Calculated properties

Crystal & Space group & System & Method & Remark & Result \\
\hline
GeSe$_2$ in the amorphous state & - & reaction Se-Se + H2S → Se-SH + H-Se of one molecule with one Se-Se bond, at one 2.36 Å bond picked as typical, with the attacked Se bonded to 1 Ge and 1 Se, and the leaving Se to 1 Se and 1 Ge at an angle of 101° to the bond & rev-vdW-DF2 on r2SCAN+rVV10 geometries & the same calculation in r2SCAN+rVV10 missed its lab check on reaction energies; a learned potential made the glass & overall reaction energy from the free gas molecule and guest-free glass to the product (negative if downhill) 0.23 eV \\
Ru(0001) (clean surface) & - & ordered monolayer of the thiol C6H5F9S (R-SH → RS* + ½ H2, R = 1H,1H,2H,2H-perfluorohexyl), 3.17 molecules/nm², 2 per cell & BEEF-vdW on rev-vdW-DF2 geometries & this kind of calculation missed its lab check; such changes were mostly too negative & ΔΦ 0.03 eV \\
boron nitride & - & knocked-on nitrogen atom, hexagonal BN structure, bonded to 3 B, 192-atom cell at 0 K, at r2SCAN+rVV10's lattice, kicked about 3° off [10-10], 57° from pointing at a bonded neighbour, on a line that passes 0.1 Å from the B atom 2.9 Å ahead & r2SCAN molecular dynamics & - & maximum displacement of the primary knock-on atom after a recoil of 32.6 eV 2.81 Å; maximum displacement of the primary knock-on atom after a recoil of 35.7 eV 2.83 Å \\
wurtzite gallium nitride & - & Zn$_{\mathrm{Ga}}$–Zn$_{\mathrm{Ga}}$ center, charge -1, spin 1/2, about Cs symmetry, nucleus: N with 3 Ga at 1.92 to 1.93 Å and 1 Zn at 2.02 Å, 3.21 Å from the atom with the most spin, mean of 2 alike & DFT-HSE06 & - & ¹⁴N principal hyperfine coupling constant (smallest in magnitude) 3.72 MHz; ¹⁴N HFC principal value A$_{ii}$ (second largest in magnitude) 3.74 MHz; principal ¹⁴N hyperfine coupling constant of largest magnitude 19.5 MHz; core contribution to A$_{iso}$(¹⁴N) -5.29 MHz \\
gas-phase dissociation Mn(OH)(Me-amd)⁻ → Mn(Me-amd) + OH⁻ & - & Me-amd: N,N'-dimethylacetamidinato & ωB97M-V//ωB97X-D3(BJ) & not checked against measurements; spin-contaminated & E$_{diss}$ at 0 K 2.87 eV \\
interstitial O at the (11-21)[1-100] symmetric tilt grain boundary in hcp Ti & - & GB doped with 1 O per 0.25 nm², tension along z (GB normal) at 0 K, ε$_{xx}$ = ε$_{yy}$ = 0, 36-site bicrystal, min. width 5.1 Å, inter-GB distance 13 Å, ε$_{zz}$ referred to the undoped bicrystal length, σ$_{zz}$ > 0 for tension & DFT-PBEsol & a lower structure of the boundary may exist; the cell's two boundaries interact; the boundary hardly binds this guest, so it's unlikely to reach this coverage; not fully relaxed & σ$_{nn}$(ε = 25.5%) 17.9 GPa; σ$_{nn}$(ε = 30%) 11.8 GPa \\
diffusion of oxygen along the Σ5 (310)[001] symmetrical tilt grain boundary in body-centered cubic niobium & - & - & DFT-PBEsol & the same calculation in r2SCAN missed its lab check & E$_{seg}$ relative to the most stable bulk Nb site (negative = bound) -0.21 eV \\
reaction of adsorbed Al(CH$_3$)$_3$ with adsorbed PtF$_6$ to form adsorbed Al(CH$_3$)$_3$F and PtF$_5$ on Pt(111) & - & - & optB88-vdW//rev-vdW-DF2 & this method puts whole depositions too far uphill; a bond is so stretched that an adsorbate may be little more than its pieces & reaction energy at infinite separation of the adsorbed species -1.92 eV \\
amorphous Nb2O5 & - & reaction Nb-O + HF → Nb-F + H-O of one molecule with one Nb-O bond, at one 1.9 Å bond picked as typical, with the attacked Nb bonded to 6 O, and the leaving O to 3 Nb at angles of 106° and 131° to the bond & PBE0-D3(BJ) on r2SCAN+rVV10 geometries & a learned potential made the glass & theoretical E$_{LUMO}$ − E$_{HOMO}$ at Γ for the starting cell without the molecule 4.87 eV; theoretical E$_g$ (supercell, Γ, pre-reaction complex) 4.88 eV \\
Si-terminated PtSi(011) surface with one Si atom at 1.9 Å depth replaced by Zr & - & unit cell with b < a < c & RPBE on rescaled rev-vdW-DF2 geometries & the same calculation in rev-vdW-DF2 missed its lab check on pure metals & Zr-for-Si substitution energy vs. solid zirconium and silicon 0.31 eV; energy of segregation from the corresponding site 5.1 Å deep to this site (negative if favorable) 0.02 eV \\
hydroxylated hexagonal La$_2$O$_3$(0001) with 10.0 × 10¹⁴ OH per cm² & - & band of the bend of OH bonded to two La and Mo (the lower in wavenumber of 2 such; one mode per cell) at the reacting site after the step O-H* + MoO2Cl2 → O-MoO2Cl* + HCl, 1.2 nm² surface cell & r2SCAN+rVV10 & not checked against measurements; one of several forms of this termination; the product may have lower forms & absolute IR intensity A per cell (E-field perpendicular to the surface) 0.5 km/mol \\
ordered Hf$_{0.5}$Zr$_{0.5}$O$_2$ & Pc & W$_{\mathrm{Hf}}$–V$_{\mathrm{O}}$ center, polar orthorhombic phase, Hf and Zr in alternate (001) planes, charge +3, spin 1/2, on the O site with 2 Hf and 2 Zr at a mean 2.19 Å, about C1 symmetry, nucleus: Zr with 7 O at 2.03 to 2.32 Å, 3.4 Å from the atom with the most spin & DFT-HSE06 & not checked against measurements; the sign means little, as η is near 1 & quadrupolar coupling constant of ⁹¹Zr 28.1 MHz; asymmetry parameter η 0.99 \\
reaction HI* → H* + I* on Rh(111) precovered with 1.9 (MeCp) per nm² & - & supercell area of 1.57 nm² & rev-vdW-DF2 & this method missed its lab check on clean surfaces' barriers; a bond is so stretched that an adsorbate may be little more than its pieces; includes a transfer of charge that depends on the cell, and is probably overstated; the saddle is mainly another motion than the bond's breaking & reaction barrier measured from the adsorbed reactant 0.10 eV \\
the aqueous cleavage of the Si-Ge bond of SiH2F-GeH3 (a cluster model of SiGe) by F⁻ & - & 3 further explicit waters, etchant at 1 mol/L, associative path & PBE0-D3(BJ)/SMD//B3LYP-D4 & this method missed its lab check & free energy of the second transition state (Si–Ge bond breaking) relative to the isolated reactants at 25 °C 39.1 kJ mol⁻¹; G$_{rel}$ of intermediate 2 after bond scission and attachment of a new group to the center (25 °C, reference: separated reactants) 40.7 kJ mol⁻¹ \\
aqueous reaction with reactants H$_2$O and GeF(OH)(GeH$_3$)$_2$ and products GeH$_4$ and GeF(OH)$_2$(GeH$_3$) & - & non-ionized species at 1 mol·L⁻¹ in pure water, solvent not modeled explicitly & r2SCAN-D4/SMD//B3LYP-D4 & checked against only a few measurements & free energy of reaction ΔG$_r$ (T = 25 °C) -24.4 kJ mol⁻¹ \\
amorphous gallium-zinc oxide (1:5 Ga:Zn) & - & O atom (bonded to 1 Ga and 3 Zn at 1.88 to 2.12 Å), quenched structure 5, no defects & LAK on r2SCAN geometries & such values missed their lab check; a learned potential made the glass & ¹⁷O QCC (C_Q) 1.73 MHz \\